Calculated properties

P_N⁰ in orthorhombic AsIn4NP2 in Amm2, #38 (pure-element reservoirs, 32-atom supercell) was studied in DFT-r2SCAN, where its formation energy E_f equals -1.68 eV. Within MS-PBEl, a (101) film of Sc3PdGa2 (about 9 Å thick ({310} on the underlying cubic axes), with In for the outermost Ga) is found to have a work function Φ of 3.35 eV. Within DFT-HSE06, In substituting for Sn in ScFe2SnO6 in R3 (1 in 4) (remark: doubtful: the cells may be in different spin or electronic states, so their differences needn't come from the stated change) is found to have a total spin moment m_s of the cell of 3 Bohr magnetons. Within MACE-MPA-0 (machine-learned potential), monoclinic C3Mo2W4 in Cm, #8 (remark: without LO-TO splitting) is found to have a highest phonon wavenumber at q = 0 (without LO–TO splitting) of 613 cm-1. Within DFT-r2SCAN, triclinic Co2Cu6Ni5Pt3 in P1, #1 is found to have a computed band gap of 0.00 eV. Within optPBE-vdW, Zr_Ti in cubic NTi3Zn3 in Fd-3m, #227 (substituted fraction x = 1/12) is found to have a ΔE_sub of 0.06 eV. RuRh3Al4 in Pmmm was studied in rev-vdW-DF2, where its density of electronic states g(E) within roughly 0.4 eV on either side of the Fermi level equals 0.196 states/eV per atom. tetragonal Ag3Sc2 in I4/mmm, #139 was studied in DFT-r2SCAN, where its mean atomic volume equals 19.2 Å³ per atom. monoclinic B2FeNi3 in C2, #5 was studied in DFT-PBEsol, where its formation energy from the elements equals -0.33 eV atom⁻¹. Within DFT-r2SCAN, the (11-20) surface plane of rhombohedral As2GaIn in R-3m, #166 (5.8 Å thick) is found to have a work function Φ of 4.39 eV. The (0001) surface plane of hexagonal molybdenum digermanide in P6222, #180 (9.0 Å thick) was studied in DFT (LDA), where its work function Φ equals 4.59 eV. Within DFT-PBEsol, rhombohedral FeH6Th in R-3m, #166 is found to have an a of 4.374 Å and a cell parameter along the c axis of 10.74 Å.